HISS gives a K2CdSnS4(1 0 0) slab (No. 82) (film thickness 7.2 Å) an electron affinity (EA) of 3.32 eV.